## trigonal Cl9 Cu2 Fe1 Rb3 in P-3m1, no. 164
r2SCAN+U results
volume: 23.8 Å³/atom